rearranged form of amorphous HfO2 with F, then modified (added HF: 1.7 per nm²), recoil ejection of HfF from the surface, single-trajectory MD, 12.23 eV recoil of the whole HfF group along the outward surface normal, 4 Hf-F and 1 Hf-O bonds to the surface, Hf 1.84 Å below the highest atom, 1.19 nm² cell, 0 K, departing fragment including ligands taken along by the kicked atoms and excluding any that broke off
functional: r2SCAN molecular dynamics
remark: may be off, as the trajectory didn't conserve energy well; a learned potential made the glass
spin moment integrated in the departing fragment's atomic spheres at 16.3 fs: 0.00 μ_B
spin moment integrated in the departing fragment's atomic spheres at 32.8 fs: 0.00 μ_B
spin moment integrated in the departing fragment's atomic spheres at 56.8 fs: 0.00 μ_B
spin moment integrated in the departing fragment's atomic spheres at 92.8 fs: 0.00 μ_B
spin moment integrated in the departing fragment's atomic spheres at 127.3 fs: 0.00 μ_B
spin moment integrated in the departing fragment's atomic spheres at 157.3 fs: 0.00 μ_B

titanium disilicide (space group Cmcm), free-standing [001] NW (diameter 0.45 nm), wire stoichiometry TiSi3, 4 atoms in the 1D unit cell, temperature 300 K, axial current flow
functional: r²SCAN
remark: not checked against measurements; partly reconstructed from the ideal cut; magnetic here, unlike the bulk, perhaps spuriously
G_ball: 1.96 G₀
ballistic conductance normalised to cross-sectional area: 0.954 ×10¹⁵ S/m²
area-normalized ballistic conductance relative to bulk: 2.55
σ/σ_bulk (same constant τ): 2.54
percentage of ballistic conductance carried by majority-spin electrons: 100 %

periodic anatase TiO2/SnO2 (001) heterostructure, 5:1 layering, zero stress, I-4m2, ideal-anatase axes labelled a ≤ b, monodomain at 0 K, strain held fixed
functional: LDA
remark: the same calculation in r2SCAN+rVV10 missed its lab check
Tr(ε_static)/3: 41.1
out-of-plane static dielectric constant: 20.1
εs along a: 51.5
static κ along the b axis: 51.5
static relative permittivity along the c axis: 20.1

elementary step MoO2Br2* → MoO2Br* + Br* on Mo3Si(110) (Si termination) with N(CH3)2 pre-adsorbed at 3.7 per nm², in-plane cell area 1.35 nm²
functional: harmonic transition-state theory on optB88-vdW//rev-vdW-DF2
remark: the same calculation in rev-vdW-DF2 missed its lab check on clean surfaces' barriers; the layer rearranges into a higher form than its reference, and a lower one may exist; the barrier may be too high, as the path starts above the reactants' lowest state; the search may have missed a lower arrangement of the layer; may be too fast, as any rise to the separated fragments isn't counted
log10 of the rate constant of the forward reaction in s⁻¹ at 200 °C: 5.0
log10 of the rate constant of the forward reaction in s⁻¹ at 300 °C: 6.3
log10 of the rate constant of the forward reaction in s⁻¹ at 400 °C: 7.2

a-InGaZnO4 obtained at a quenching rate of 270 K ps⁻¹, O atom (of a hydroxyl; neighbours Ga at 1.93 Å (which has 4 O), Zn at 2.00 Å (4 O), Ga at 2.29 Å (5 O); H at 0.968 Å; 0.97 Å from the defect) at interstitial H (charge +1; as a hydroxyl; nearest metals Ga at 2.5 Å, Zn at 2.5 Å, Ga at 2.7 Å, Ga at 3.4 Å and In at 3.4 Å), 1 eV smearing, energy calibration from the experimental ZnO peak position
functional: r2SCAN with half a core hole
remark: such values missed their lab check; a learned potential made the glass
O K-edge absorption onset at a cross section of 0.25 Mb: 534.59 eV
center of gravity of the O K-edge absorption from 528 to 548 eV: 540.33 eV
O K-edge NEXAFS peak position (1st of 3): 538.4 eV
E_peak (O K-edge XAS, 2nd of 3 peaks): 541.8 eV
energy of the 3rd of 3 peaks in the O K-edge XAS spectrum: 547.0 eV

the aqueous equilibrium [Au(C2H3O2)(H2O)] ⇌ [Au(C2H3O2)(OH)]⁻ + H⁺, ligand, in any protonation state: acetate
functional: ωB97M-V/SMD//B3LYP-D4 with 12 explicit outer waters
remark: this method missed its lab check; the method's mean absolute error on like measurements is 1.6 log units
pKa (25 °C): 7.4
standard Gibbs energy of reaction (ΔrG°) at 25 °C: 42.0 kJ/mol

Si2N2O (space group Cmc21), C on N's site next to C on N's site, charge -1, spin 1/2, about C1 symmetry, nucleus: O with 2 Si at 1.61 to 1.63 Å, 2.79 Å from the atom with the most spin
functional: r2SCAN on HSE06 geometries
¹⁷O nuclear quadrupole coupling e²Qq/h: -4.97 MHz
spin density integrated over the atom's Voronoi cell: 0.013 electrons

tetragonal (P42/nmc) ZrO2 with S on 1.56% of the anion sites, stress-free, Zr32O63S cell
functional: GGA-PBEsol
remark: not checked against measurements
shortest lattice parameter of the pseudocubic cell: 5.101 Å
second-longest pseudocubic lattice parameter: 5.105 Å
maximum pseudocubic lattice parameter: 5.225 Å

single cobalt atom on the (111) face of aluminum
functional: transition-state theory on RPBE with r2SCAN+rVV10's prefactor
remark: the same calculation in r2SCAN+rVV10 missed its lab check on barriers; the adatom is metastable, as it's lower once it enters or rearranges the surface; functionals disagree on its spin; the prefactor is assumed, and may be tenfold off
atomic exchange rate per path, adatom with surface atom, at 25 °C: 2.3e+10 s⁻¹
atomic exchange rate per path, adatom with surface atom, at 100 °C: 6.4e+10 s⁻¹

SiO2 on Si0.75Ge0.25(110) strained to Si, Si dangling bond (backed by three Si, a centre of the Pb family) with P in place of the Si near the interface, 0.8 Å into the Si0.75Ge0.25 from interface 2
functional: r²SCAN
remark: one site in one model; not checked against measurements
passivation reaction energy (negative if exothermic) exchanging atoms with black P and Si (Fermi level at mid-gap of Si0.75Ge0.25): -1.42 eV

C (space group Fd-3m), B on C's site next to N on C's site, charge -1, spin 1/2, about Cs symmetry, nucleus: N with 2 C at 1.45 Å and 1 B at 1.52 Å, part of the defect, 2.0 Å from the atom with the most spin
functional: HSE
¹⁴N isotropic hyperfine coupling constant: 95.6 MHz
nitrogen-14 anisotropic hyperfine parameter (A∥ − a)/2: 12.2 MHz
quadrupolar coupling constant CQ for nitrogen-14: -4.17 MHz
EFG asymmetry (Vxx − Vyy)/Vzz: 0.79
spin density integrated over the atom's Voronoi cell: 0.213 electrons
net s-electron spin within the atom's projector augmented-wave sphere: 0.031 electrons

free-standing α-PbO2-type (Pbcn) TiO2(001) slab with 6 cation layers, orientation referred to a 4.5 Å × 5.5 Å × 4.9 Å cell, 2×1 periodic cell, after adsorption of 3 H2O per 50 Å² on each face
functional: LDA on r2SCAN+rVV10 geometries
remark: not checked against measurements; these methods wrongly put other TiO2 phases below rutile
formation energy from bulk rutile (P42/mnm) and free H2O molecules at 0 K: -83.9 meV per cation
E_rel of the parent bulk (ref. bulk rutile, P42/mnm): -28.2 meV per cation

hexagonal lanthanum oxide (space group P-3m1), complex formed by Y on the La site and Zr on the La site, charge -1, atom: Zr with 5 O at 2.08 to 2.16 Å, part of the defect
functional: r²SCAN
ground-state Bader charge of Zr: 2.07 e

reaction SiH3CH3* → CH3* + SiH3* on Si-terminated MnP-type RhSi(011) (axes b < a < c) precovered with 4.4 PF3 per nm², in-plane cell area 1.58 nm²
functional: harmonic transition-state theory on RPBE//rev-vdW-DF2
remark: only an estimate, as no saddle converged; the reactant is unbound in this method, so this means little
log10 of the rate constant of the forward reaction in s⁻¹ at 200 °C: -19.2
log10 of the rate constant of the forward reaction in s⁻¹ at 300 °C: -13.8
log10 of the rate constant of the forward reaction in s⁻¹ at 400 °C: -9.9

an As vacancy near the interface of Al2O3 on In0.5Ga0.5As(110), 7.1 Å into the In0.5Ga0.5As from interface 1, the upper (110) face of In0.5Ga0.5As against Al2O3, at a site bonded to 2 Ga + 2 In, Fermi level at the VBM of In0.5Ga0.5As, against grey As
functional: r²SCAN
remark: one site in one model; not checked against measurements
defect formation energy E_f for q = +1: 2.37 eV
defect formation energy E_f for q = 0: 2.83 eV
defect formation energy E_f for q = -1: 3.07 eV

cubic Y2O3 (space group Ia-3), Zr on Y's site next to Zr on Y's site, charge -1, spin 1/2, on the Y site with 6 O at a mean 2.28 Å and the Y site with 6 O at a mean 2.28 Å, about C1 symmetry, nucleus: Zr with 6 O at 2.10 to 2.81 Å, part of the defect, 3.49 Å from the atom with the most spin
functional: PBEsol on HSE06 geometries
remark: hardly checked against measurements for such a metal; the orbital term is left out, and may be large; the isotropic part lacks core polarization
⁹¹Zr dipolar hyperfine term T (A∥ = a_iso + 2T): 0.39 MHz

elementary step Si2Cl6* → SiCl2SiCl3* + Cl* on CoSi2(111) (Si termination) with CH2CHCH2 pre-adsorbed at 5.4 per nm², in-plane cell area 1.12 nm²
functional: rev-vdW-DF2
remark: this method missed its lab check on clean surfaces' barriers; the surface itself rearranges; the barrier may be too high, as the path starts above the reactants' lowest state; the layer rearranges into a higher form than its reference, and a lower one may exist; the barrier may be too low, as DFT didn't follow the whole path
energy barrier for the surface reaction from the adsorbed initial state: 1.35 eV

4H-SiC (space group P63mc), Cl on C's site next to Sc on Si's site, 4H polytype, charge +2, on the C site with 4 Si at 1.89 Å and the Si site with 4 C at 1.88 to 1.89 Å, atom: Sc with 4 C at 2.06 to 2.33 Å, 1 Cl at 2.49 Å and 3 Si at 2.66 to 2.67 Å, part of the defect
functional: HSE06 ΔSCF on r2SCAN geometries
remark: such values missed their lab check, which had only other elements
ΔEB(Sc 2p) relative to Sc_Si (q = -1): 1.07 eV

P on Ti's site in amorphous TiSi, mean over sites
functional: PBEsol on r2SCAN geometries
remark: not checked against measurements; a learned potential made the glass; other atoms move most in some hops; some hops don't start from their lowest state; some hops differ from the host atom's; sites were chosen for an easy hop of the host's atom
vacancy-assisted diffusion activation energy measured from the Ti self-diffusion value (difference of migration barriers, less the binding to the vacancy): -0.18 eV

reaction Rh(C2H4)2(Cp)* + H* → Rh(C2H4)2* + CpH* on Rh(111) precovered with 12.7 H per nm², in-plane cell area 1.57 nm²
functional: harmonic transition-state theory on rev-vdW-DF2
remark: this method missed its lab check on clean surfaces' barriers; the barrier may be too high, as the path starts above the reactants' lowest state; only an estimate, as no saddle converged; may be too fast, as any rise to the separated fragments isn't counted
lg(kf/s⁻¹) at 200 °C, site-normalised, unit coverages: -9.0
lg(kf/s⁻¹) at 300 °C, site-normalised, unit coverages: -5.1
lg(kf/s⁻¹) at 400 °C, site-normalised, unit coverages: -2.4

pristine p(2×2)-reconstructed Ge(100) with buckled dimers, Zr atom (bonded to 4 Cl, and to Ge of the surface) of intact adsorbed ZrCl4, at a coverage of 0.78/nm²
functional: r2SCAN+rVV10
minimum bond distance r_min(Zr–Cl): 2.33 Å
distance from Zr to its farthest bonded Cl neighbor: 2.51 Å
Zr–Ge bond length to the surface: 2.74 Å
height z (z = 0 at the top heavy atom of the adsorbate-free surface): 1.9 Å

SiH3SiH2 adsorbed on Si-terminated TaSi2(10-12) precovered with 15.7 F per nm², in-plane cell area 1.53 nm²
functional: rev-vdW-DF2
remark: the surface itself rearranges; the layer rearranges into a lower form than its reference; an adsorbed state may be short-lived; the layer has a lower arrangement that the search missed; the search may have missed a lower arrangement of the layer; may include a further rebuilding of the surface
shortest bond from adsorbate Si to surface Si: 2.41 Å
internal Si-H bond length of the adsorbate: 1.49 Å
r(Si–Si) within the adsorbate: 2.36 Å

gaseous CrO2Et2, name: diethyldioxochromium
functional: ωB97M-V//ωB97X-D3(BJ)
remark: not checked against measurements; the double hybrid and the other functionals disagree
vertical ionisation energy (VIE): 10.21 eV

rhombohedral bismuth selenide, Sc on the Bi site, μi = μi(pure element) for every species
functional: rev-vdW-DF2 with HSE06 band edges
remark: not checked against measurements
E_form (EF at midgap): -3.20 eV
lowest-formation-energy charge state at midgap: 0.00 e

M-phase (P21/c) Hf0.5Zr0.5O2 (001) film with 6 layers of metal ions and vacuum on both sides, Hf and Zr in alternate planes, 2×1 cell, bare, doped with 1 Ta for Hf and 1 N for O per 53 Å² cell, dopants in the second cation layer at the face with the lower vacuum level before doping
functional: r2SCAN+rVV10
remark: this method missed its lab check
segregation energy from the film center, negative if favorable: -0.078 eV per Ta

reaction Sc(Me-amd)Cp2* → Sc(CH3NC(CH3)NCH2)Cp2* + H* on Al/Sc-terminated Al3Sc(111) precovered with 2.0 Me-amd per nm², 2.03 nm² cell, Me-amd: N,N'-dimethylacetamidinate
functional: rev-vdW-DF2
remark: this method missed its lab check on clean surfaces' barriers; it binds differently on the clean surface
TS energy shift, covered minus clean surface, gas-referenced: 0.37 eV

zinc oxide, Rh on the Zn site, charge +1, spin 1, about C3v symmetry, nucleus: O with 3 Zn at 1.98 Å and 1 Rh at 2.08 Å, 2.08 Å from the atom with the most spin
functional: PBEsol on HSE06 geometries
¹⁷O isotropic hyperfine coupling constant: -0.15 MHz
¹⁷O anisotropic hfi parameter (A∥ − a)/2: 0.61 MHz
¹⁷O nuclear quadrupole coupling e²Qq/h: -2.31 MHz
spin density integrated over the atom's Voronoi cell: -0.015 electrons

step SiIOH* → OH* + SiI* on the tetragonal polymorph of MoSi2, (110) facet, Mo/Si-terminated
functional: harmonic transition-state theory on RPBE//rev-vdW-DF2
log10 of the rate constant of the forward reaction in s⁻¹ at 200 °C: -0.3
log10 of the rate constant of the forward reaction in s⁻¹ at 300 °C: 1.9
log10 of the rate constant of the forward reaction in s⁻¹ at 400 °C: 3.5
log10(k_rev/s⁻¹) at 300 °C, per site at unit coverages: 5.9

3C-SiC (space group F-43m) doped with 3.0×10²¹ cm⁻³ In occupying 6.25% of the C sites, periodic neutral impurities, r2SCAN lattice of the undoped host, spin-orbit coupling neglected
functional: LAK on r2SCAN geometries
remark: not checked against measurements; the conduction band edge is ill-defined
ΔE on doping of the lowest split CBM level (minority spin): -0.818 eV
spectral weight, lowest split CBM level (minority spin): 26 %
energy of the second-lowest minority-spin CBM-derived level relative to the undoped CBM: 0.329 eV
2nd-lowest Ec sublevel spectral weight (minority spin): 63 %

amorphous indium gallium zinc oxide with an atomic ratio of In:Ga:Zn = 1:3:6, O atom (bonded to 1 Ga and 3 Zn; 2.93 Å from the defect) at interstitial H (charge +1; as a hydroxyl; nearest metals Zn at 2.3 Å, Zn at 2.4 Å, Zn at 2.5 Å, Ga at 2.8 Å and Zn at 2.8 Å)
functional: HSE06 on r2SCAN geometries
remark: such values missed their lab check; a learned potential made the glass
¹⁷O quadrupolar coupling constant C_Q: -3.95 MHz

reaction NiCl2(g) + 3 SiH2I2(g) → NiSi(s) + 1/2 SiCl4(g) + 3/2 SiI4(g) + 3 H2(g)
functional: CCSD(T) with measured sublimation enthalpies and rev-vdW-DF2's formation energy of the solid
change in enthalpy on reaction, ΔH, at 298 K: -4.01 eV

a-In-Zn-O (cation ratio In:Zn = 5:1), O atom (bonded to 3 In at 2.03 to 2.08 Å), quenched, defect-free, sample ID 3
functional: HSE06 on r2SCAN geometries
remark: such values missed their lab check; a learned potential made the glass
¹⁷O quadrupolar coupling constant C_Q: 5.75 MHz